First-principles data

Formula	Symmetry	Case	Theory	Result
Zn2Cd2SSeTe2	Pmm2, #25	-	r2SCAN	unit cell dimension a 4.229 Å; b-axis lattice constant 8.623 Å; lattice parameter c 6.090 Å; calculated density 5.397 g/cc; nearest-neighbor distance averaged over all atoms 2.531 Å
W3MoS8	Imm2, #44	-1% biaxial strain in the (010) plane	PBE+D3(BJ)	unit cell dimension a 3.122 Å; b-axis lattice constant 24.33 Å; lattice parameter c 5.408 Å; calculated density 7.307 g/cc; nearest-neighbor distance averaged over all atoms 2.399 Å; shortest Mo–neighbor distance in the first coordination shell 2.395 Å